Calculated properties

crystal; space group; system; method; volume [Å³/atom]
rhombohedral Ge₂BiSb₃Te₈; R3m; -1.5% biaxial strain in the (0001) plane; rev-vdW-DF2; 31